MoCl4 on Mo(110) with 10.7 preadsorbed H atoms per nm², in-plane cell area 1.12 nm²
functional: r²SCAN+rVV10//rev-vdW-DF2
remark: the same calculation in rev-vdW-DF2 missed its lab check on clean surfaces; it may split as it lands; an adsorbed state may be short-lived
change in adsorption energy from the clean surface (positive if weaker): 1.39 eV

Al(C2H5)3 on Al/Sc-terminated Al3Sc(111) in the presence of preadsorbed chlorine (6.9 × 10¹⁴ atoms/cm²), in-plane cell area 1.16 nm²
functional: rev-vdW-DF2
remark: this method missed its lab check on clean surfaces; it binds differently on the clean surface
change in adsorption energy from the clean surface (positive if weaker): 0.65 eV

COOH on Ru(0001) precovered with 1.3 ethylbenzene molecules per nm², 1.59 nm² cell, PhEt: ethylbenzene
functional: rev-vdW-DF2
remark: this method missed its lab check on clean surfaces; the clean surface's cell may differ in width
change in adsorption energy from the clean surface (positive if weaker): -0.28 eV

AlI3 adsorbed on Al-terminated θ-CuAl2(001) precovered with 3.8 (Cp) per nm², in-plane cell area 1.83 nm²
functional: optB88-vdW//rev-vdW-DF2
remark: the same calculation in rev-vdW-DF2 missed its lab check on clean surfaces; the surface itself rearranges; an adsorbed state may be short-lived; the search may have missed a lower arrangement of the layer; the clean surface's cell may differ in width; it binds differently on the clean surface
change in adsorption energy from the clean surface (positive if weaker): 0.72 eV

HI adsorbed on Rh(111) precovered with 6.0 I per nm², 1.01 nm² cell
functional: r²SCAN+rVV10//rev-vdW-DF2
remark: the same calculation in rev-vdW-DF2 missed its lab check on clean surfaces; an adsorbed state may be short-lived; the slab's lower magnetic state isn't used
change in adsorption energy from the clean surface (positive if weaker): 0.17 eV

Cp adsorbed on Al/Ni-terminated NiAl(110) precovered with 12.2 Al per nm², in-plane cell area 1.64 nm²
functional: RPBE//rev-vdW-DF2
remark: the same calculation in rev-vdW-DF2 missed its lab check on clean surfaces; the clean surface's cell may differ in width
change in adsorption energy from the clean surface (positive if weaker): -0.46 eV

Si2Cl6 adsorbed on Si-terminated CoSi2(111) precovered with 2.0 Co(Cp) per nm², in-plane cell area 1.49 nm²
functional: RPBE//rev-vdW-DF2
remark: the same calculation in rev-vdW-DF2 missed its lab check on clean surfaces; the clean surface's cell may differ in width
change in adsorption energy from the clean surface (positive if weaker): 0.06 eV

atomic H adsorbed on Co/Si-terminated CoSi(100) precovered with 3.8 CO per nm², in-plane cell area 1.56 nm²
functional: r²SCAN+rVV10//rev-vdW-DF2
remark: the same calculation in rev-vdW-DF2 missed its lab check on clean surfaces; the slab's lower magnetic state isn't used; the clean surface's cell may differ in width
change in adsorption energy from the clean surface (positive if weaker): 0.03 eV

O2 on acac-precovered Ir(111) (1.9 acac/nm²), 1.61 nm² cell, acac: acetylacetonate
functional: optB88-vdW//rev-vdW-DF2
remark: the same calculation in rev-vdW-DF2 missed its lab check on clean surfaces; an adsorbed state may be short-lived; the clean surface's cell may differ in width
change in adsorption energy from the clean surface (positive if weaker): -0.31 eV

SiH4 adsorbed on Si-terminated tetragonal MoSi2(112) precovered with 12.1 O per nm², 1.24 nm² cell
functional: optB88-vdW//rev-vdW-DF2
remark: the same calculation in rev-vdW-DF2 missed its lab check on clean surfaces; the surface itself rearranges; the layer has a lower arrangement that the search missed; may include a further rebuilding of the surface; it binds differently on the clean surface
change in adsorption energy from the clean surface (positive if weaker): -0.22 eV

Co(CH2CHCH2)(CO)3 adsorbate on the CoAl(110) slab with mixed Al–Co termination and a pre-existing adlayer of 6.3 CH3 units per nm², in-plane cell area 1.6 nm²
functional: optB88-vdW//rev-vdW-DF2
remark: the same calculation in rev-vdW-DF2 missed its lab check on clean surfaces; the program warned about an electronic state; it binds differently on the clean surface
change in adsorption energy from the clean surface (positive if weaker): -0.06 eV

SiH3SiH2(ads) on NiSi(111) (Ni/Si-terminated, precovered with Cp at 1.9 × 10¹⁴ cm⁻²), in-plane cell area 1.54 nm²
functional: r²SCAN+rVV10//rev-vdW-DF2
remark: the same calculation in rev-vdW-DF2 missed its lab check on clean surfaces; the clean surface's cell may differ in width
change in adsorption energy from the clean surface (positive if weaker): -0.04 eV